* single Mo adatom at a close-packed step of V(110): transition-state theory on RPBE with PBEsol's prefactor (remark: the same calculation in r2SCAN+rVV10 missed its lab check on barriers; the adatom is metastable, as it's lower once it enters or rearranges the surface; the prefactor is assumed, and may be tenfold off; only a scale, as the barrier is under 3 kT) rate per path of descending the step by exchange (100 °C) 1e+11 s⁻¹, rate per path of descending the step by exchange (250 °C) 2.4e+11 s⁻¹, rate per path of descending the step by exchange (400 °C) 3.8e+11 s⁻¹
* In-Ga-Zn oxide (amorphous, 2:1:2 metal atomic ratio), In atom (bonded to 6 O; to 5 O without the defect; 3.57 Å from the defect) at an O vacancy holding two H (charge 0; as two H on metals; the missing O was bonded to 1 In, 1 Ga and 1 Zn; nearest metals Ga at 1.7 Å, Zn at 2.1 Å, In at 2.2 Å, Zn at 3.4 Å and Ga at 3.5 Å): r2SCAN (remark: such values missed their lab check, which had only other elements; a learned potential made the glass) quadrupole coupling C_Q of ¹¹⁵In 196 MHz, field-gradient asymmetry η 0.50
* ordered Ga0.25Al0.75P in P-43m, Pt interstitial, ordered alloy: r2SCAN (remark: the spin is unsure; a lower state may be missing) unpaired electrons (charge +2) 0.0, unpaired electrons (charge +1) 1, unpaired electrons (charge 0) 0.0, local moment on the Pt atom (charge +1, in its PAW sphere) 0.20 μB
* a single Al adatom on hydroxylated monoclinic HfO2(-111), with 2.3 terminal OH and 2.3 bridging OH per nm², unreacted with the surface: rev-vdW-DF2 (remark: the same calculation in r2SCAN+rVV10 missed its lab check) binding energy against the free atom (positive if bound) 2.14 eV
* Ni adatom/4H-SiC(0001):H (one H on each outermost Si): HSE06+D3(BJ)//r2SCAN+rVV10 (remark: the same calculation in r2SCAN+rVV10 missed its lab check on metal adatoms) adsorption energy from the free atom (negative if bound) -2.191 eV
* HfZrO4 in P-1, Re on Hf's site, an ordered alloy: DD-RSH-CAM emission width at 300 K (hole capture at charge 0) 0.77 eV
* hexagonal GaN, Ca incorporated on the Ga sublattice paired with Mg incorporated on the Ga sublattice, most stable configuration of each charge state: r2SCAN (remark: the pair may not be bound; not checked against measurements) relaxation volume (charge -2, Fermi level at the valence band top) 14.3 Å³, relaxation volume (charge -2, Fermi level at the conduction band bottom) 2.9 Å³, slope of the formation energy with tensile biaxial strain in the (001) plane (charge -2, Fermi level at the valence band top) -273 meV/%, slope of the formation energy with tensile strain under uniaxial stress along [100] (charge -2, Fermi level at the valence band top, minimum over orientations) -93 meV/%, slope of the formation energy with tensile strain under uniaxial stress along [100] (charge -2, Fermi level at the valence band top, maximum over orientations) -92 meV/%
* alpha-Al2O3, C incorporated on the Al sublattice paired with Ca incorporated on the Al sublattice, most stable configuration of each charge state: HSE06 (remark: the supercell may bias an open shell's anisotropy; a charge isn't stable at this strain; not checked against measurements) transition level above the valence band top at -2% biaxial strain in the (001) plane (0/-1) 5.512 eV